When the reaction O-W(NtBu)2(NMe2)* + NH3 → O-W(NtBu)(NH2)(NHtBu)(NMe2)* (addition across a double bond; following O-H* + W(NtBu)2(NMe2)2 → O-W(NtBu)2(NMe2)* + HNMe2; the grafted W is bonded to one O of the surface) on α-cristobalite SiO2(101) with a single-silanol surface concentration of 4.9 × 10¹⁴ cm⁻² (periodic cell with a 1.63 nm² cross section) is calculated with r²SCAN+rVV10, the final-state H–N bond length (new bond) is 1.02 Å and the final-state W–N bond length (new bond) is 2.21 Å.
We ran PBEsol ΔSCF on r²SCAN+rVV10 geometries on an O atom (bonded to H and C, and to Hf of the surface; donating an H bond to O) of intact adsorbed acetylacetone (enol) on a-HfO2 (6.7 F/nm²) (0.84 nm⁻² coverage) (remark: its lab check passed, but had no case like this; one small patch, and a learned potential made the glass; the surface is metastable, as it has a lower form) and found that its O 1s BE (vs. E_vac of the adsorbate-free surface, one-point calibration to experiment) is 539.82 eV and its O 1s CLS relative to the substrate component is 4.04 eV.